r2SCAN predicts that tetragonal GaPd2SiY in P4/nmm, no. 129 has an unscreened free-electron (Drude) plasma energy of 5.17 eV, a minimum principal-axis bare plasma energy ħω_p,min of 4.21 eV, a lowest plasmon energy of 14.88 eV, a LSPR quality factor −ε′/ε″ (λ = 633 nm) of 0.61, a solar-weighted absorptance of an optically thick sample of 35 % and a T_lum (film thickness 10 nm) of 40 %.